Simulation summary

| Crystal | Space group | Case | Theory | Remark | Result |
|---|---|---|---|---|---|
| Cs2HgClBr3 | No. 71 | - | RS-DDH | - | theoretical band gap 3.13 eV |
| Au-In-Pd compound Au4In7Pd | No. 215 | - | HSE | - | DOS near EF (about ±0.4 eV) 0.355 states/eV per atom |
| Rb2Ca2SbBi | No. 99 | +3% uniaxial strain along [100], other dimensions held | GGA-PBEsol | without LO-TO splitting | maximum zone-center phonon frequency (no LO-TO splitting) 189 1/cm |
| tin niobium oxide (Sn2Nb2O7) | No. 12 | - | r²SCAN | - | E_form -2.27 eV/atom |